Computed values

At the SevenNet-0 (machine-learned potential) level, tetragonal Bi2InAu3 (I4/mmm) shows a ΔHf of -0.03 eV per atom.
At the PBEsol+D3 level, tetragonal PbSnZn2Sb4 (I-4) shows a density of states within about 0.4 eV of the Fermi energy of 0.141 states/eV per atom.
At the HISS level, hexagonal MgS (P6_3mc) shows a theoretical energy gap of 5.09 eV.
At the optPBE-vdW level, monoclinic Sn4Ge2Si3C3 (Cm) shows a density of states within about 0.4 eV of the Fermi energy of 0.192 states/eV per atom and a mixing energy relative to Ge2SiC and Sn2SiC in the P3m1 structure of 9.547 meV atom⁻¹.
According to r2SCAN+D3(BJ)-ATM, monoclinic NbLuO4 (P2/c) has a lowest ω_opt(Γ) (< 0 if imaginary) of 113.7 cm-1, an average electronic part of the relative permittivity of 4.706 and a n_avg (long-wavelength limit, mean over directions) of 2.169.
At the DFT-PBEsol level, In2Ga2NP2As (Pmm2) shows a ΔHf of -0.14 eV per atom.
At the DFT (r2SCAN) level, monoclinic CdZnBe2Se4 (Pc) shows an electron effective mass of 0.20 m0.
At the hybrid DFT (HSE06) level, hexagonal AgYGe (P6_3mc) (remark: without LO-TO splitting) shows a highest-frequency Γ mode without LO–TO splitting of 201 cm-1.